DFT results

Task: estimate the PBE result for rocksalt vanadium carbide (Fm3̄m, No. 225) (under 3 GPa pressure).
Answer: DOS near EF (about ±0.2 eV) 0.557 states/eV per atom and mean carrier speed at the Fermi energy 4.716 10⁵ m/s

Task: estimate the HSE06 result for rocksalt sodium iodide (under 2 GPa pressure).
Answer: calculated Eg 5.00 eV
In the lab, NaI (Fm-3m) at ambient pressure shows a band gap of 5.89 eV.

Task: estimate the WC result for AgAuCu₂Sn₄ (P3m1, No. 156).
Answer: calculated Eg 0.00 eV

Task: estimate the PBE result for Al₄P₂AsSb (Cm, No. 8) ([010] axis strained uniaxially by +1.5%).
Answer: lattice parameter along the a axis 13.46 Å, b-axis lattice constant 4.119 Å, c lattice constant 6.993 Å, ρ 3.193 g/cc, average nearest-neighbor distance ⟨dNN⟩ 2.438 Å and shortest bond length from Sb to its first coordination sphere 2.610 Å